1. sinoite (Si<sub>2</sub>N<sub>2</sub>O), (C<sub>N</sub>–O<sub>N</sub>) defect complex, charge +1, spin 1/2, about C1 symmetry, nucleus: N with 3 Si at 1.69 to 1.74 Å, 2.82 Å from the atom with the most spin: r2SCAN on HSE06 geometries quadrupolar coupling constant C<sub>Q</sub> for nitrogen-14 -2.04 MHz, integrated spin magnetization in the atom's Voronoi volume 0.036 electrons
2. β-Si<sub>3</sub>N<sub>4</sub>, Rh<sub>i</sub> center, charge +1, spin 1, about S6 symmetry, nucleus: N with 3 Si at 1.76 Å and 1 Rh at 2.46 Å, 2.46 Å from the atom with the most spin, mean of 6 alike: r2SCAN on HSE06 geometries quadrupolar coupling constant C<sub>Q</sub> for nitrogen-14 -1.35 MHz, integrated spin magnetization in the atom's Voronoi volume 0.065 electrons
3. wurtzite AlN (space group P63mc), Ir on Al's site, charge +1, spin 1/2, about C1 symmetry, nucleus: N with 3 Al at 1.87 to 1.92 Å and 1 Ir at 1.99 Å, 1.99 Å from the atom with the most spin: r2SCAN on HSE06 geometries quadrupolar coupling constant C<sub>Q</sub> for nitrogen-14 2.61 MHz, integrated spin magnetization in the atom's Voronoi volume 0.114 electrons
4. B1 N1 (space group F-43m), (V<sub>N</sub>–H<sub>i</sub>) defect complex, charge +1, spin 1/2, about C3v symmetry, nucleus: N with 4 B at 1.54 to 1.56 Å, 2.21 Å from the atom with the most spin, mean of 3 alike: r2SCAN on HSE06 geometries (remark: the sign means little, as η is near 1) quadrupolar coupling constant C<sub>Q</sub> for nitrogen-14 0.23 MHz
5. wurtzite GaN, (In<sub>Ga</sub>–Mn<sub>Ga</sub>) defect complex, charge +1, spin 3/2, about C1 symmetry, nucleus: N with 1 Mn at 1.88 Å and 3 Ga at 1.99 to 2.01 Å, 1.88 Å from the atom with the most spin: r2SCAN on HSE06 geometries quadrupolar coupling constant C<sub>Q</sub> for nitrogen-14 1.07 MHz, integrated spin magnetization in the atom's Voronoi volume -0.038 electrons
6. cubic Y<sub>2</sub>O<sub>3</sub>, (N<sub>O</sub>–H<sub>i</sub>) defect complex, charge -1, spin 1/2, about C1 symmetry, nucleus: N with 1 H at 1.03 Å and 4 Y at 2.32 to 2.43 Å, part of the defect, 2.43 Å from the atom with the most spin: r2SCAN on HSE06 geometries (remark: this charge is never the stable one) quadrupolar coupling constant C<sub>Q</sub> for nitrogen-14 2.76 MHz, integrated spin magnetization in the atom's Voronoi volume 0.006 electrons
7. A-type La<sub>2</sub>O<sub>3</sub>, (Ge<sub>La</sub>–N<sub>O</sub>) defect complex, charge +1, spin 1/2, on the O site with 4 La at a mean 2.39 Å, about C1 symmetry, nucleus: N with 1 Ge at 1.83 Å and 4 La at 2.61 to 3.26 Å, part of the defect and with the most spin: r2SCAN on HSE06 geometries (remark: this charge is never the stable one; the sign means little, as η is near 1) quadrupolar coupling constant C<sub>Q</sub> for nitrogen-14 4.41 MHz
8. MgO (space group Fm-3m), N on O's site next to Ti on Mg's site, charge -1, spin 1, about C2 symmetry, nucleus: N with 5 Mg at 2.05 to 2.07 Å and 1 Ti at 2.08 Å, part of the defect, 2.08 Å from the atom with the most spin: r2SCAN on HSE06 geometries quadrupolar coupling constant C<sub>Q</sub> for nitrogen-14 0.57 MHz, integrated spin magnetization in the atom's Voronoi volume 0.030 electrons